- reaction [Zn(NH3)4]²⁺ + NH3 ⇌ [Zn(NH3)5]²⁺ in aqueous solution: PBE0-D3(BJ)/SMD//B3LYP-D4 with no outer waters (remark: the same calculation in ωB97M-V/SMD missed its lab check; the method's mean absolute error on like measurements is 8.8 log units) log10 of the binding constant at 25 °C -1.1
- C6H4NO2⁻ binding to [Fe(H2O)6]³⁺ in water to give [Fe(C6H4NO2)(H2O)4]²⁺ with release of 2 H2O, ligand, in any protonation state: picolinate: ωB97M-V/SMD//B3LYP-D4 with 12 explicit outer waters (remark: this method missed its lab check; the method's mean absolute error on like measurements is 1.8 log units) log10 of the binding constant at 25 °C 9.2, standard Gibbs energy of reaction at 25 °C -52.2 kJ/mol
- [Sc(H2O)7]³⁺(aq) + C2O4²⁻(aq) ⇌ [Sc(C2O4)(H2O)5]⁺(aq) + 2 H2O, ligand, in any protonation state: oxalate: r2SCAN-D4/SMD//B3LYP-D4 with 12 explicit outer waters (remark: the same calculation in ωB97M-V/SMD missed its lab check; the method's mean absolute error on like measurements is 1.9 log units) log10 of the binding constant at 25 °C 13.2
- anation of [Cu(H2O)4]⁺ by Br⁻ to yield [CuBr(H2O)3] and H2O in aqueous medium: ωB97M-V/SMD//B3LYP-D4 with 12 explicit outer waters plus a DLPNO-CCSD(T) correction found without them (remark: the same calculation in ωB97M-V/SMD missed its lab check; the method's mean absolute error on like measurements is 2.3 log units) log10 of the binding constant at 25 °C 5.4
- aqueous equilibrium [Cr(H2O)6]³⁺ + C6H5O7³⁻ ⇌ [Cr(C6H5O7)(H2O)3] + 3 H2O, ligand, in any protonation state: citrate: ωB97M-V/SMD//B3LYP-D4 with 12 explicit outer waters (remark: this method missed its lab check; the method's mean absolute error on like measurements is 1.8 log units) log10 of the binding constant at 25 °C 18.9, standard Gibbs energy of reaction at 25 °C -107.8 kJ/mol
- binding of Cl⁻ to [Ni(H2O)6]²⁺ in aqueous solution to form [NiCl(H2O)5]⁺ and H2O: LC-ωPBE-D3(BJ)/SMD//B3LYP-D4 with no outer waters (remark: the same calculation in ωB97M-V/SMD missed its lab check; the method's mean absolute error on like measurements is 8.8 log units) log10 of the binding constant at 25 °C 9.5
- complexation equilibrium [Sr(H2O)9]²⁺ + C5H7O2⁻ ⇌ [Sr(C5H7O2)(H2O)6]⁺ + 3 H2O in water, ligand, in any protonation state: acetylacetonate: ωB97M-V/C-PCM//B3LYP-D4 with no outer waters (remark: the same calculation in ωB97M-V/SMD missed its lab check) log10 of the binding constant at 25 °C 10.1
- the aqueous equilibrium [Ni(H2O)6]²⁺ + C3H3N2⁻ ⇌ [Ni(C3H4N2)(OH)(H2O)4]⁺ + H2O, ligand, in any protonation state: imidazole: PBE0-D3(BJ)/SMD//B3LYP-D4 with 12 explicit outer waters (remark: the same calculation in ωB97M-V/SMD missed its lab check; the method's mean absolute error on like measurements is 2.2 log units) log10 of the binding constant at 25 °C 13.0
- displacement of H2O from neutral [SnF4(H2O)2] by F⁻ in water to give the [SnF5(H2O)]⁻ anion: DLPNO-CCSD(T)/CBS//B3LYP-D4 plus ωB97M-V/SMD solvation with no outer waters (remark: the same calculation in ωB97M-V/SMD missed its lab check; the method's mean absolute error on like measurements is 9.5 log units) log10 of the binding constant at 25 °C 22.3
- the aqueous equilibrium [Pd(H2O)4]²⁺ + CH2N5⁻ ⇌ [Pd(CH3N5)(OH)(H2O)2]⁺ + H2O, ligand, in any protonation state: 5-aminotetrazolate: ωB97M-V/SMD//B3LYP-D4 with no outer waters (remark: this method missed its lab check; the method's mean absolute error on like measurements is 8.1 log units) log10 of the binding constant at 25 °C 17.9, standard Gibbs energy of reaction at 25 °C -102.2 kJ/mol
- the aqueous equilibrium [Co(H2O)6]²⁺ + C2H3O3⁻ ⇌ [Co(C2H3O3)(H2O)4]⁺ + 2 H2O, ligand, in any protonation state: glycolate: PBE0-D3(BJ)/SMD//B3LYP-D4 with 12 explicit outer waters (remark: the same calculation in ωB97M-V/SMD missed its lab check; the method's mean absolute error on like measurements is 2.2 log units) log10 of the binding constant at 25 °C 7.8
- C2H4NO2⁻ binding to [Fe(H2O)6]³⁺ in water to give [Fe(C2H4NO2)(H2O)4]²⁺ with release of 2 H2O, ligand, in any protonation state: acetohydroxamate: ωB97M-V/SMD//B3LYP-D4 with 12 explicit outer waters (remark: this method missed its lab check; the method's mean absolute error on like measurements is 1.8 log units) log10 of the binding constant at 25 °C 11.7, standard Gibbs energy of reaction at 25 °C -66.6 kJ/mol
- the aqueous equilibrium [Ru(H2O)6]³⁺ + C3H3N2⁻ ⇌ [Ru(C3H4N2)(OH)(H2O)4]²⁺ + H2O, ligand, in any protonation state: imidazole: r2SCAN-D4/SMD//B3LYP-D4 with no outer waters (remark: the same calculation in ωB97M-V/SMD missed its lab check; the method's mean absolute error on like measurements is 8.8 log units) log10 of the binding constant at 25 °C 38.5
- the aqueous equilibrium [Pt(H2O)4]²⁺ + C2H3O2⁻ ⇌ [Pt(C2H3O2)(H2O)3]⁺ + H2O, ligand, in any protonation state: acetate: r2SCAN-D4/SMD//B3LYP-D4 with 12 explicit outer waters (remark: the same calculation in ωB97M-V/SMD missed its lab check; the method's mean absolute error on like measurements is 1.9 log units) log10 of the binding constant at 25 °C 5.2
- [Cr(H2O)6]³⁺(aq) + C6H4O2²⁻(aq) ⇌ [Cr(C6H4O2)(H2O)4]⁺(aq) + 2 H2O, ligand, in any protonation state: catecholate: LC-ωPBE-D3(BJ)/SMD//B3LYP-D4 with no outer waters (remark: the same calculation in ωB97M-V/SMD missed its lab check; the method's mean absolute error on like measurements is 8.8 log units) log10 of the binding constant at 25 °C 47.2
- reaction [Ce(H2O)8]³⁺ + Cl⁻ ⇌ [CeCl(H2O)7]²⁺ + H2O in aqueous solution: PBE0-D3(BJ)/SMD//B3LYP-D4 with 12 explicit outer waters (remark: the same calculation in ωB97M-V/SMD missed its lab check; the method's mean absolute error on like measurements is 2.2 log units) log10 of the binding constant at 25 °C -2.3